Simulation summary

rev-vdW-DF2 predicts that trigonal ordered In₀.₇₅Ga₀.₂₅Te [P3m1] has an average volume per atom of 35 Å3/atom.